r²SCAN predicts that RhBaTeO6 (space group P312) has a net magnetic moment μ of 0.00 μ_B/atom.

r2SCAN+rVV10 predicts that C7H8N2O4S (space group P-1) has a formation energy per atom of -0.25 eV atom⁻¹.

r2SCAN shifted to the HSE06 gap predicts that UPdSrO6 (space group P-31c) has an ordinary refractive index at 589 nm of 2.40 and a c-axis refractive index at 589 nm of 2.11.

r2SCAN+rVV10 predicts that C4H10Cl2N2NiO2 (space group P21/c) has a distance between the nearest hydrogen and oxygen atoms of 0.98 Å, a distance between the nearest hydrogen and carbon atoms of 1.09 Å, a distance between the nearest nitrogen and carbon atoms of 1.15 Å, a distance between the nearest nitrogen and nickel atoms of 2.03 Å and a distance between the nearest hydrogen and chlorine atoms of 2.14 Å.

HSE gives C15H8Br2N2 (space group P-1) a calculated min. direct gap of 3.35 eV and a bandgap calculated with spin–orbit coupling (SOC) of 3.24 eV.

r²SCAN predicts that SnY4GeC (space group Cmcm) has a distance between the nearest yttrium and carbon atoms of 2.37 Å, a distance between the nearest yttrium and germanium atoms of 3.06 Å and a distance between the nearest yttrium and tin atoms of 3.08 Å.

r2SCAN+rVV10 shifted to the HSE06 gap gives Pa2SeCl8 (space group C2/m) a calculated optical absorption onset relative to E_g of 0.07 eV, a direct optical absorption onset E_onset at 10 μm⁻¹ of 2.79 eV, a direct absorption coefficient at 589 nm of 0.00 per μm and a η_max of an ideal 0.5 μm thick solar cell (direct transitions only) of 8.2 %.

HSE gives ABW-type LiZnPO4·H2O a calculated energy band gap of 6.22 eV.